[HSE06 + SOC] junction between Ga0.9375In0.0625As and Ga0.8125In0.1875As grown on GaAs(001): ΔEc (Ga0.8125In0.1875As relative to Ga0.9375In0.0625As) = -0.108 eV, ΔEv (Ga0.9375In0.0625As relative to Ga0.8125In0.1875As) = -0.0486 eV, calculated Eg(In0.0625Ga0.9375As) = 1.19 eV, calculated Eg(In0.1875Ga0.8125As) = 1.03 eV